## otherwise H-covered Si(110), band of the Si-H stretch of SiH2 bonded to Ge and Si (2 modes per cell) at the reacting site after the step Si2H6(g) → Si2H5* + H* (at two bonded surface atoms (bare Ge and bare Ge)), 1.3 nm² cell
PBEsol results
remark: not checked against measurements; the product may have lower forms; rough, from few k-points
in-plane infrared intensity Ix + Iy per cell: 130 km/mol

## α-cristobalite SiO2(101) slab bearing 4.9 single silanols (≡Si-OH) per square nanometer of surface, band of the Si-O stretch of OH bonded to Si (mixed with the torsion of OH bonded to Si; motion of the slab's own bonds; 2 modes per cell) at the reacting site after the step O-H* + Hf(NEtMe)4 → O-Hf(NEtMe)3* + HNEtMe, computational cell 1.6 nm² in area
r²SCAN+rVV10 results
remark: not checked against measurements; the product may have lower forms
out-of-plane IR intensity per cell: 61 km/mol